Simulation summary

formula & symmetry & system & method & computed electronic band gap [eV] & observed \\
\hline
cubic perovskite NiTlF$_{3}$ & - & +2% equibiaxial strain in (110) & PBEsol & 1.02 & - \\
AgPtB$_{2}$F$_{8}$ & P-3m1 & - & PBEsol & 0.00 & - \\
ilmenite-type zinc metatitanate & R-3 & under biaxial strain of +3% in the (0001) plane, other dimensions fixed & PBEsol & 2.98 & unstrained ZnTiO3 (R-3): band gap 3.06 eV \\
InGaZnO4 & R3m & +1.5% biaxial strain in the (11-20) plane & DSH & 3.92 & unstrained InGaZnO4 (R-3m): band gap 3.5 eV (single crystal) \\